Computed values

We ran r2SCAN on rescaled PBEsol geometries on an unsupported Ø 1 nm nanowire with [100] axial orientation, made of cubic Ni (nickel) (space group Fm-3m, No. 225) (26-atom repeat unit) (remark: a lower magnetic state may have been missed) and found that its largest local magnetic moment on any atom is 0.94 μB, its algebraically smallest magnetic moment on any atom (largest moment defined as positive) is 0.72 μB and its signed sum of atomic magnetic moments in the 26-atom cell is 21.12 μB.
When an unsupported (100) film with a thickness of 1.1 nm, made of cubic CoSi (cobalt monosilicide) (space group P2$_{1}$3, No. 198) (20 atomic planes, top and bottom both Co/Si-terminated, each 0.87 Å from the next Co/Si layer inward as cut, ordered overlayer of 5.2 N adatoms per nm² on the upper surface) is calculated with PBEsol on rescaled r2SCAN geometries (remark: functionals differ widely on its moments), the largest local magnetic moment on any atom is 0.34 μB, the algebraically smallest magnetic moment on any atom (largest moment defined as positive) is 0.00 μB and the signed sum of atomic magnetic moments in the 21-atom cell is 0.95 μB.
We ran RPBE on rescaled r2SCAN geometries on an unsupported Ø 1.2 nm nanowire with [110] axial orientation, made of cubic RhAl (rhodium aluminide) (space group Pm-3m, No. 221) (Al$_{18}$Rh$_{18}$ per period, 36 atoms in total) and found that its largest local magnetic moment on any atom is 0.06 μB, its algebraically smallest magnetic moment on any atom (largest moment defined as positive) is 0.00 μB and its signed sum of atomic magnetic moments in the 36-atom cell is 0.33 μB.
When an unsupported (100) film with a thickness of 0.23 nm, made of cubic HfN (hafnium nitride) (space group Fm-3m, No. 225) (number of atomic layers N = 1) is calculated with RPBE on rescaled r2SCAN geometries (remark: functionals differ widely on its moments), the largest local magnetic moment on any atom is 0.32 μB, the algebraically smallest magnetic moment on any atom (largest moment defined as positive) is -0.03 μB and the signed sum of atomic magnetic moments in the 2-atom cell is 0.29 μB.
When an unsupported (111) film with a thickness of 4 nm, made of cubic Co (cobalt) (space group Fm-3m, No. 225) (20-atomic-layer-thick film) is calculated with RPBE on rescaled PBEsol geometries (remark: a lower magnetic state may have been missed), the largest local magnetic moment on any atom is 1.77 μB, the algebraically smallest magnetic moment on any atom (largest moment defined as positive) is 1.70 μB and the signed sum of atomic magnetic moments in the 20-atom cell is 34.18 μB.
We ran r²SCAN on an unsupported Ø 0.47 nm nanowire with [2-1-10] axial orientation, made of trigonal Cu$_{2}$Al$_{3}$ (space group P-3m1, No. 164) (Al$_{3}$Cu$_{2}$ per period, 5 atoms in total) (remark: magnetic here, unlike the bulk, perhaps spuriously; another spin state competes) and found that its largest local magnetic moment on any atom is 0.02 μB, its algebraically smallest magnetic moment on any atom (largest moment defined as positive) is 0.00 μB and its signed sum of atomic magnetic moments in the 5-atom cell is 0.05 μB.
When a free-standing 0.94 nm diameter [100] nanowire of Al3Zr (space group I4/mmm) (D023 structure, 16 atoms per repeat, as Al12Zr4) is calculated with r²SCAN (remark: magnetic here, unlike the bulk, perhaps spuriously; its moments gain little, and may vanish with more k-points), the largest local magnetic moment on any atom is 0.12 μB, the algebraically smallest magnetic moment on any atom (largest moment defined as positive) is -0.01 μB and the signed sum of atomic magnetic moments in the 16-atom cell is 0.36 μB.